Simulation summary

Calculations on Zr2CoZn (P4/mmm) with PET-OMat-S (machine-learned potential) (remark: not the ground state) yield a formation enthalpy of -0.28 eV per atom.
With GGA-PBEsol, we obtain for AgAlCu$_5$Rh (Pmm2) a cell volume per atom of 12.7 Å³/atom.
With HSE, we obtain for cubic Laves phase HfW$_2$ (remark: without LO-TO splitting) an ω$_{max}$(Γ) of 266 cm^-1.
Calculations on TaW$_7$ (Cmmm) with EAM (force field) yield a lowest optical phonon frequency at Γ (imaginary shown as negative) of 118.8 cm^-1.
With r²SCAN, we obtain for Ca$_4$N$_4$Ti (P$\bar{1}$) (-3% [001] uniaxial strain) a reciprocal of the direction-averaged inverse hole effective mass of 1.498 m_e, a strain-induced change in total energy of 3.511 meV/atom and a uniaxial stress (+ tensile, − compressive) of -2.132 GPa.
With r²SCAN, we obtain for Ni$_4$S (P$\bar{4}$2$_1$c) an average DOS within approximately ±0.4 eV of the Fermi level of 0.961 states/eV per atom.
Calculations on MnPd$_8$Pt$_2$ (C2/m) (spin polarization neglected) with r²SCAN yield an average DOS within approximately ±0.4 eV of the Fermi level of 1.558 states/eV per atom and a total energy relative to the ferromagnetically initialized calculation of 2845 meV per Mn atom.
With GGA-PBEsol, we obtain for AlO$_6$ScZn$_3$ (R3m) (P = 4.5 GPa) a computed electronic band gap of 2.11 eV.